Computed values

optB88-vdW//rev-vdW-DF2 predicts that the reaction MoO2Br2* → MoO2Br* + Br* on Mo(111) (remark: the same calculation in rev-vdW-DF2 missed its lab check; the barrier may be too low, as DFT didn't follow the whole path; it probably has a faster way to split) has an intrinsic activation energy of the surface step, from the adsorbed reactant of 0.06 eV and a saddle-point energy with respect to the gaseous reactant of -6.28 eV.

optB88-vdW//rev-vdW-DF2 predicts that the reaction Ru(Me-amd)2(CO)2* → Ru(CH3NC(CH3)NCH2)(Me-amd)(CO)2* + H* on Ru(0001) (Me-amd: N,N'-dimethylacetamidinate) (remark: the same calculation in rev-vdW-DF2 missed its lab check) has an intrinsic activation energy of the surface step, from the adsorbed reactant of 0.74 eV and a saddle-point energy with respect to the gaseous reactant of -2.76 eV.